Computed values

trigonal GaAl<sub>4</sub>BN<sub>6</sub> in P3
functional: DD-r²SCANH
theoretical largest E<sub>g</sub> near the Fermi energy: 6.229 eV
theoretical HOMO-LUMO energy gap ΔE<sub>HL</sub>: 6.229 eV

orthorhombic BiInO<sub>3</sub> in Pnma, cadmium substitutional on bismuth (Cd<sub>Bi</sub>), sublattice concentration 1/8
functional: HSE06
theoretical largest E<sub>g</sub> near the Fermi energy: 2.551 eV
theoretical HOMO-LUMO energy gap ΔE<sub>HL</sub>: 1.009 eV
total spin moment m<sub>s</sub> of the cell: 1 μB
maximum atom-resolved spin moment: 0.205 μB